In3Ga3SSe5 (space group Cm) by SevenNet-0+D3(BJ) (machine-learned potential) → cell volume per atom 27 Å3/atom
ordered ZnS0.8Se0.2 (space group Imm2) by PET-OMat-S (machine-learned potential) → Voigt–Reuss–Hill shear modulus 32.80 GPa, isotropic Young's modulus in the Voigt–Reuss–Hill (VRH) scheme 84.51 GPa, Poisson's ratio from the Hill-averaged bulk and shear moduli 0.288, longitudinal sound velocity vl (polycrystalline) 5.090 km/s, polycrystalline transverse sound velocity 2.777 km/s, Debye temperature ΘD from the average sound velocity 335.0 K
MgGe2I6 (space group C2/m) by vdW-DF-C09 → orientationally averaged effective hole mass (harmonic average) 0.948 mₑ
Mg2SnO4 (space group Pbam) by SOGGA → average high-frequency dielectric constant 3.600, static refractive index n(0) averaged over directions 1.897